r2SCAN gives MnPtCu2 (I4/mmm) (+4.5% uniaxial strain along [110], other dimensions held) a N(E) within ~0.2 eV of E$_{F}$ of 0.343 states/eV per atom, an average Fermi velocity of 7.112 10⁵ m/s, a spin polarization P close to the Fermi level of -25.03 %, a largest single-site spin moment (m$_{max}$) of 4.142 μB, a ΔE vs. the undeformed cell of 19.98 meV/atom and a uniaxial normal stress (compression negative) of 9.912 GPa.

MS0 gives orthorhombic NbVFe (Imma) a N(E) within ~0.2 eV of E$_{F}$ of 0.928 states/eV per atom.

TPSS gives hexagonal MoN (P6$_{3}$/mmc) (at 3 gigapascals) a N(E) within ~0.2 eV of E$_{F}$ of 0.378 states/eV per atom.

PBEsol gives tetragonal Ta$_{8}$Al (I4/mmm) (-1% isotropic strain within the (001) plane) a N(E) within ~0.2 eV of E$_{F}$ of 1.024 states/eV per atom, a ΔE vs. the undeformed cell of 2.055 meV/atom and a half-trace of the in-plane stress tensor (compression negative) of -2.094 GPa.

r2SCAN+SOC predicts that Mg2HfPt3 (P4/mmm) has a N(E) within ~0.2 eV of E$_{F}$ of 0.335 states/eV per atom.

LDA gives 3R-Ta2CS2 (R-3m) a N(E) within ~0.2 eV of E$_{F}$ of 0.282 states/eV per atom.

AM05 predicts that rhombohedral Al$_{5}$P$_{4}$Sb (R3m) (-0.5% isotropic strain within the (0001) plane) has a N(E) within ~0.2 eV of E$_{F}$ of 0.049 states/eV per atom.

MS0 predicts that rhombohedral ZrNiSi$_{4}$ (R$\bar{3}$m) (remark: doubtful: the average over energy may be far from the value at the Fermi level itself, and can even change the other way) has a N(E) within ~0.2 eV of E$_{F}$ of 0.245 states/eV per atom.

HSE06+D3(BJ) gives 1T-TaS$_{2}$ a N(E) within ~0.2 eV of E$_{F}$ of 0.378 states/eV per atom and an average Fermi velocity of 6.834 10⁵ m/s.

PBEsol predicts that tetragonal Ta$_{8}$In (I4/mmm) (in the Ta$_{8}$Al lattice) has a N(E) within ~0.2 eV of E$_{F}$ of 0.942 states/eV per atom.

MS2 gives PdCu2Al (P4/mmm) a N(E) within ~0.2 eV of E$_{F}$ of 0.395 states/eV per atom and an average Fermi velocity of 6.585 10⁵ m/s.

r2SCAN+D3(BJ) gives tetragonal Ti$_{2}$RuCu (P4/mmm) a N(E) within ~0.2 eV of E$_{F}$ of 0.899 states/eV per atom and an average Fermi velocity of 3.073 10⁵ m/s.

LDA (VWN) gives cubic perovskite CaNbO$_{3}$ (Pm$\bar{3}$m) a N(E) within ~0.2 eV of E$_{F}$ of 0.235 states/eV per atom.

r2SCAN predicts that orthorhombic HfAl$_{5}$ (Cmmm) has a N(E) within ~0.2 eV of E$_{F}$ of 0.521 states/eV per atom.

rSCAN gives orthorhombic TaNbC$_{2}$ (Pmmn) a N(E) within ~0.2 eV of E$_{F}$ of 0.314 states/eV per atom.

r2SCAN gives tetragonal WNi$_{2}$Al$_{3}$ (P4/mmm) a N(E) within ~0.2 eV of E$_{F}$ of 0.328 states/eV per atom, an orientationally averaged unscreened plasma frequency of 4.598 eV, a Drude plasma frequency for light polarized in the basal plane of 4.559 eV, an ω$_{p}$ ∥ c of 4.676 eV, a mean ρ$_{0}$ × λ over crystal directions of 14.61 10⁻¹⁶ Ω m² and a ρ$_{0λ}$ within the basal plane of 14.68 10⁻¹⁶ Ω m².

LDA gives monoclinic TaWRu$_{4}$Ir$_{2}$ (C2/m) a N(E) within ~0.2 eV of E$_{F}$ of 0.811 states/eV per atom.

SCAN+rVV10 gives Ga3AlNSb3 (Pmm2) a N(E) within ~0.2 eV of E$_{F}$ of 0.169 states/eV per atom.

MS2 gives PdAuIn2 (P4/mmm) (on the lattice of PdNiIn2) a N(E) within ~0.2 eV of E$_{F}$ of 0.241 states/eV per atom and an average Fermi velocity of 11.35 10⁵ m/s.

r2SCAN gives tetragonal Nb$_{2}$Ru (I4/mcm) a N(E) within ~0.2 eV of E$_{F}$ of 0.982 states/eV per atom.

HSE06 predicts that rhombohedral Ba$_{2}$NiHg (R3m) (in the Ba$_{2}$NiZn lattice) has a N(E) within ~0.2 eV of E$_{F}$ of 0.628 states/eV per atom and an average Fermi velocity of 3.794 10⁵ m/s.

TPSS gives ThCr2Si2-type SrRh$_{2}$As$_{2}$ a N(E) within ~0.2 eV of E$_{F}$ of 0.597 states/eV per atom.

LDA gives tetragonal LaGa$_{2}$Al$_{2}$ (I4/mmm) a N(E) within ~0.2 eV of E$_{F}$ of 0.427 states/eV per atom.

HSE06 gives Ag7Pt (Fm-3m) (on the lattice of Rh7Pt) a N(E) within ~0.2 eV of E$_{F}$ of 0.168 states/eV per atom.